DFT results

Q: What does r2SCAN + T-matrix and Boltzmann transport give for magnesium replacing carbon in 3C-silicon carbide (charge state +4, off-site Mg (interstitial–vacancy-like), free-carrier scattering neglected, defect concentration 1×10²⁰ cm⁻³) (remark: this method missed its lab check on dopants that give free carriers; the defect's scattering is probably a little low; may not be converged in the phonon mesh)?
A: The lattice thermal conductivity (T = 300 K, boundary mean free path Λb = 20 nm) is 26.0 W m⁻¹ K⁻¹, the lattice thermal conductivity (T = 300 K, boundary mean free path Λb = 100 nm) is 50.5 W m⁻¹ K⁻¹ and the lattice thermal conductivity (T = 300 K, boundary mean free path Λb = 1000 nm) is 78.0 W m⁻¹ K⁻¹.

Q: What does PBEsol (partly with r2SCAN force constants) + T-matrix and Boltzmann transport give for Sb on B's site in zinc-blende BP (F-43m) (neutral) (remark: the same calculation in r2SCAN missed its lab check; rough, as it's largely extrapolated to long waves; rough, as its electronic state depends on the k-points)?
A: The phonon thermal conductivity at 300 K and a defect density of 1 × 10²¹ cm⁻³ is 31.5 W m⁻¹ K⁻¹.

Task: estimate the r2SCAN + T-matrix and Boltzmann transport result for tantalum replacing gallium in indium gallium zinc oxide (R3m, rhombohedral) (ordered structure, charge state +2, phonon-carrier scattering neglected, defect concentration 1×10²⁰ cm⁻³, directionally averaged) (remark: this method missed its lab check on dopants that give free carriers; the defect's scattering is probably a little low; the real, disordered material conducts heat much less well).
Answer: lattice thermal conductivity (T = 300 K, boundary mean free path Λb = 20 nm) 4.88 W m⁻¹ K⁻¹, lattice thermal conductivity (T = 300 K, boundary mean free path Λb = 100 nm) 8.23 W m⁻¹ K⁻¹ and lattice thermal conductivity (T = 300 K, boundary mean free path Λb = 1000 nm) 13.7 W m⁻¹ K⁻¹

Q: What does HSE06 (partly with r2SCAN force constants) + T-matrix and Boltzmann transport give for oxygen replacing phosphorus in zinc-blende indium(III) phosphide (defect charge +1, concentration 1e20 cm⁻³, carrier-phonon scattering not included) (remark: the same calculation in r2SCAN missed its lab check on dopants that give free carriers; the change in the bonds probably reaches beyond the atoms calculated)?
A: The lattice thermal conductivity at 300 K with defect scattering from the mass difference only is 69.1 W m⁻¹ K⁻¹.

Task: estimate the PBEsol (partly with r2SCAN force constants) + T-matrix and Boltzmann transport result for niobium replacing magnesium in magnesia (Fm-3m, cubic) (defect charge +3, concentration 1e20 cm⁻³, carrier-phonon scattering not included) (remark: the same calculation in r2SCAN missed its lab check on dopants that give free carriers).
Answer: lattice thermal conductivity at 300 K with defect scattering from the mass difference only 44.7 W m⁻¹ K⁻¹

Task: estimate the HSE06 (partly with r2SCAN force constants) + T-matrix and Boltzmann transport result for carbon replacing silicon in β-silicon nitride (charge state 0, defect concentration 1×10²⁰ cm⁻³, orientational average) (remark: the same calculation in r2SCAN missed its lab check; this method makes the pure crystal's conductivity far too high).
Answer: lattice thermal conductivity (T = 300 K, boundary mean free path Λb = 20 nm) 21.5 W m⁻¹ K⁻¹, lattice thermal conductivity (T = 300 K, boundary mean free path Λb = 100 nm) 51.0 W m⁻¹ K⁻¹ and lattice thermal conductivity (T = 300 K, boundary mean free path Λb = 1000 nm) 105 W m⁻¹ K⁻¹

Task: estimate the r2SCAN + T-matrix and Boltzmann transport result for platinum replacing indium in cubic indium(III) oxide (In position of site symmetry S₆, defect charge +1, defect density 1E20/cm³, electron-phonon scattering not included) (remark: this method missed its lab check on dopants that give free carriers).
Answer: lattice thermal conductivity at 300 K with defect scattering from the mass difference only 12.4 W m⁻¹ K⁻¹

Task: estimate the HSE06 (partly with r2SCAN force constants) + T-matrix and Boltzmann transport result for Ru on Si's site in diamond cubic Si (Fd-3m) (neutral, 1e20 defects/cm³) (remark: the same calculation in r2SCAN missed its lab check; from a small supercell, whose images affect the defect strongly).
Answer: lattice thermal conductivity at 300 K with defect scattering from the mass difference only 88.6 W m⁻¹ K⁻¹ and phonon thermal conductivity at 300 K with defect-induced force-constant changes but no mass difference 135 W m⁻¹ K⁻¹

Q: What does r2SCAN + T-matrix and Boltzmann transport give for interstitial oxygen in zinc-blende gallium(III) arsenide (F-43m, cubic) (defect charge -2, concentration 1e20 cm⁻³, carrier-phonon scattering not included) (remark: this method missed its lab check on dopants that give free carriers; the defect's scattering is probably a little low)?
A: The lattice thermal conductivity (T = 300 K, boundary mean free path Λb = 20 nm) is 4.95 W m⁻¹ K⁻¹, the lattice thermal conductivity (T = 300 K, boundary mean free path Λb = 100 nm) is 9.08 W m⁻¹ K⁻¹ and the lattice thermal conductivity (T = 300 K, boundary mean free path Λb = 1000 nm) is 15.5 W m⁻¹ K⁻¹.

Task: estimate the HSE06 (partly with r2SCAN force constants) + T-matrix and Boltzmann transport result for Cu on Al's site in α-Al2O3 (R-3c) (charge -2, Cu relaxed off the site, no free-carrier scattering, 1e20 defects/cm³) (remark: the same calculation in r2SCAN missed its lab check on dopants that give free carriers; the defect's scattering is probably a little low; may not be converged in the phonon mesh).
Answer: lattice thermal conductivity perpendicular to the c axis at 300 K 26.8 W m⁻¹ K⁻¹ and c-axis lattice thermal conductivity κL at 300 K 28.1 W m⁻¹ K⁻¹

Task: estimate the r2SCAN + T-matrix and Boltzmann transport result for substitutional sulfur in carbon (Fd-3m, cubic) (q = +1, 1 unpaired spin, without phonon-carrier scattering) (remark: this method missed its lab check on dopants that give free carriers; leaves out scattering by the defect's spin or reorientation; rough, as it's largely extrapolated to long waves).
Answer: phonon thermal conductivity at 300 K and a defect density of 1 × 10²¹ cm⁻³ 202 W m⁻¹ K⁻¹

Q: What does PBEsol (partly with r2SCAN force constants) + T-matrix and Boltzmann transport give for carbon replacing gallium in corundum-type gallium(III) oxide (off-site C, q = +1, direction-averaged, carrier scattering not included) (remark: the same calculation in r2SCAN missed its lab check on dopants that give free carriers; the defect's scattering is probably a little low)?
A: The κL at 300 K with 1 × 10¹⁷ defects/cm³ is 15.2 W m⁻¹ K⁻¹, the lattice thermal conductivity (LTC) with 1 × 10^18 defects/cm^3 at T = 300 K is 15.2 W m⁻¹ K⁻¹, the lattice heat conductivity for 1 × 10¹⁹ defects per cubic centimeter at 300 K is 14.8 W m⁻¹ K⁻¹, the κph (T = 300 K, N_def = 1 × 10²⁰ cm⁻³) is 12.3 W m⁻¹ K⁻¹ and the phonon thermal conductivity at 300 K and a defect density of 1 × 10²¹ cm⁻³ is 6.49 W m⁻¹ K⁻¹.

Q: What does HSE06 (partly with r2SCAN force constants) + T-matrix and Boltzmann transport give for the O vacancy in B4 zinc(II) oxide (defect charge +2, concentration 1e20 cm⁻³, carrier-phonon scattering not included) (remark: the same calculation in r2SCAN missed its lab check on dopants that give free carriers; the defect's scattering is probably a little low; a lower structure may have been missed; this charge state may not be the stable one)?
A: The lattice thermal conductivity perpendicular to the c axis at 300 K is 31.0 W m⁻¹ K⁻¹ and the c-axis lattice thermal conductivity κL at 300 K is 31.8 W m⁻¹ K⁻¹.

Q: What does PBEsol (partly with r2SCAN force constants) + T-matrix and Boltzmann transport give for interstitial silicon in cubic boron arsenide (F-43m, cubic) (defect charge +2, concentration 1e20 cm⁻³, carrier-phonon scattering not included) (remark: the same calculation in r2SCAN missed its lab check on dopants that give free carriers; from a small supercell, whose images affect the defect strongly)?
A: The lattice thermal conductivity at 300 K with defect scattering from force-constant changes only (defect mass neglected) is 140 W m⁻¹ K⁻¹.

Task: estimate the HSE06 (partly with r2SCAN force constants) + T-matrix and Boltzmann transport result for scandium replacing indium in zinc-blende indium(III) arsenide (electrically neutral, 1x10^20 defects/cc) (remark: the same calculation in r2SCAN missed its lab check).
Answer: lattice thermal conductivity at 300 K with defect scattering from the mass difference only 23.1 W m⁻¹ K⁻¹ and phonon thermal conductivity at 300 K with defect-induced force-constant changes but no mass difference 18.4 W m⁻¹ K⁻¹

Q: What does PBEsol (partly with r2SCAN force constants) + T-matrix and Boltzmann transport give for interstitial H in BN (F-43m) (charge -1, no free-carrier scattering, 1e20 defects/cm³) (remark: the same calculation in r2SCAN missed its lab check on dopants that give free carriers; the defect's scattering is probably a little low)?
A: The lattice thermal conductivity at 300 K with defect scattering from force-constant changes only (defect mass neglected) is 438 W m⁻¹ K⁻¹.

Task: estimate the HSE06 (partly with r2SCAN force constants) + T-matrix and Boltzmann transport result for interstitial copper in wurtzite gallium(III) nitride (defect charge +1, concentration 1e20 cm⁻³, carrier-phonon scattering not included) (remark: the same calculation in r2SCAN missed its lab check on dopants that give free carriers; the defect's scattering is probably a little low).
Answer: lattice thermal conductivity perpendicular to the c axis at 300 K 114 W m⁻¹ K⁻¹ and c-axis lattice thermal conductivity κL at 300 K 108 W m⁻¹ K⁻¹

Q: What does r2SCAN + T-matrix and Boltzmann transport give for iron replacing aluminum in zinc-blende aluminum arsenide (F-43m, cubic) (charge q = 0, 2S = 5, n_def = 1×10²⁰ cm⁻³) (remark: this method missed its lab check; leaves out scattering by the defect's spin or reorientation)?
A: The lattice thermal conductivity (T = 300 K, boundary mean free path Λb = 20 nm) is 7.98 W m⁻¹ K⁻¹, the lattice thermal conductivity (T = 300 K, boundary mean free path Λb = 100 nm) is 18.7 W m⁻¹ K⁻¹ and the lattice thermal conductivity (T = 300 K, boundary mean free path Λb = 1000 nm) is 37.1 W m⁻¹ K⁻¹.

Q: What does PBEsol (partly with r2SCAN force constants) + T-matrix and Boltzmann transport give for iron replacing aluminum in wurtzite aluminum nitride (P6₃mc, hexagonal) (neutral defect with 5 unpaired electrons, concentration 1 × 10²⁰ cm⁻³, directionally averaged) (remark: the same calculation in r2SCAN missed its lab check; leaves out scattering by the defect's spin or reorientation)?
A: The lattice thermal conductivity at 300 K with defect scattering from the mass difference only is 209 W m⁻¹ K⁻¹ and the phonon thermal conductivity at 300 K with defect-induced force-constant changes but no mass difference is 262 W m⁻¹ K⁻¹.

Q: What does PBEsol (partly with r2SCAN force constants) + T-matrix and Boltzmann transport give for niobium replacing hafnium in m-hafnia (charge state +1, free-carrier scattering neglected, directionally averaged) (remark: the same calculation in r2SCAN missed its lab check on dopants that give free carriers; the defect's scattering is probably a little low; the host's anharmonic force constants fit less well than usual)?
A: The κL at 300 K with 1 × 10¹⁷ defects/cm³ is 13.1 W m⁻¹ K⁻¹, the lattice thermal conductivity (LTC) with 1 × 10^18 defects/cm^3 at T = 300 K is 13.1 W m⁻¹ K⁻¹, the lattice heat conductivity for 1 × 10¹⁹ defects per cubic centimeter at 300 K is 13.1 W m⁻¹ K⁻¹, the κph (T = 300 K, N_def = 1 × 10²⁰ cm⁻³) is 12.5 W m⁻¹ K⁻¹ and the phonon thermal conductivity at 300 K and a defect density of 1 × 10²¹ cm⁻³ is 9.64 W m⁻¹ K⁻¹.

Q: What does HSE06 (partly with r2SCAN force constants) + T-matrix and Boltzmann transport give for antimony replacing beryllium in wurtzite beryllia (P6₃mc, hexagonal) (charge state +1, free-carrier scattering neglected, defect concentration 1 × 10²⁰ cm⁻³, directionally averaged) (remark: the same calculation in r2SCAN missed its lab check on dopants that give free carriers; the defect's scattering is probably a little low)?
A: The phonon thermal conductivity at 300 K with defect-induced force-constant changes but no mass difference is 124 W m⁻¹ K⁻¹.

Q: What does HSE06 (partly with r2SCAN force constants) + T-matrix and Boltzmann transport give for hydrogen replacing phosphorus in zinc-blende aluminium phosphide (1×10²⁰ cm⁻³ neutral defects, hydrogen relaxed off-site into a vacancy–interstitial-like configuration) (remark: the same calculation in r2SCAN missed its lab check)?
A: The lattice thermal conductivity (T = 300 K, boundary mean free path Λb = 20 nm) is 9.82 W m⁻¹ K⁻¹, the lattice thermal conductivity (T = 300 K, boundary mean free path Λb = 100 nm) is 17.5 W m⁻¹ K⁻¹ and the lattice thermal conductivity (T = 300 K, boundary mean free path Λb = 1000 nm) is 26.8 W m⁻¹ K⁻¹.

Task: estimate the r2SCAN + T-matrix and Boltzmann transport result for nitrogen replacing germanium in zinc-blende GeSi (F-43m, cubic) (ordered approximant, uncharged defects at 1 x 10^20/cm3, 1 unpaired e⁻ per defect, nitrogen relaxed out of the substitutional site) (remark: this method missed its lab check; leaves out scattering by the defect's spin or reorientation; the real, disordered material conducts heat much less well).
Answer: lattice thermal conductivity at 300 K with defect scattering from the mass difference only 85.3 W m⁻¹ K⁻¹ and phonon thermal conductivity at 300 K with defect-induced force-constant changes but no mass difference 46.1 W m⁻¹ K⁻¹

Q: What does PBEsol (partly with r2SCAN force constants) + T-matrix and Boltzmann transport give for substitutional oxygen in germanium-I (charge state -1, 1 unpaired electron, off-center O, resembling a vacancy-interstitial pair, phonon-carrier scattering neglected) (remark: the same calculation in r2SCAN missed its lab check on dopants that give free carriers; leaves out scattering by the defect's spin or reorientation; rough, as it's largely extrapolated to long waves; from a small supercell, whose images affect the defect strongly; the host's gap nearly or wholly closes in this functional; rough, as an atom is too loosely held to be harmonic; the force constants are rough; sensitive to a small gap between the defect's levels)?
A: The phonon thermal conductivity at 300 K and a defect density of 1 × 10²¹ cm⁻³ is 5.41 W m⁻¹ K⁻¹.